{"formula": "orthorhombic CsAgCl₂", "xc": "r²SCAN+rVV10", "bulk modulus K [GPa]": 25}
{"formula": "Y₄UIr", "sg": "P4/mcc", "xc": "PBE", "cell volume per atom [Å3/atom]": 27.7}
{"formula": "P3N4H2Br7", "sg": "Cm", "xc": "r²SCAN+D4", "magnetization M [Bohr magnetons per atom]": 0.00}
{"formula": "CoSeS", "sg": "P2₁3", "xc": "r²SCAN", "theoretical density [g/cm³]": 6.07, "formation energy with respect to competing phases [meV/atom]": 24, "cohesive energy [eV/atom]": 3.78, "N(EF) [per eV per atom]": 0.29}
{"formula": "tetragonal RbCrF₃ perovskite", "xc": "r²SCAN", "maximum atomic magnetic moment μ_max [μB]": 3.08, "magnetisation μ0M [T]": 0.00, "magnetic energy difference ΔE = E_other − EFM (lowest-energy other order) [meV per magnetic atom]": -7}
{"formula": "KNa(NO₃)₂", "sg": "R3̄", "xc": "r²SCAN, from the elastic constants", "vL (polycrystal) [km s⁻¹]": 4.13, "vt (polycrystal) [km s⁻¹]": 2.04, "ΘD (elastic) [K]": 257}
{"formula": "CdTe", "xc": "DD-RSH-CAM with spin-orbit coupling", "calculated Eg^dir − Eg (DD-RSH-CAM) [eV]": 0.00}
{"formula": "NbIr", "sg": "Pnma", "xc": "r²SCAN", "theoretical density [g/cm³]": 14.16, "cohesive energy [eV/atom]": 7.34, "N(EF) [per eV per atom]": 0.567, "lab value": "NbIr (L1_0, P4/mmm): density = 15.2 g/cm³"}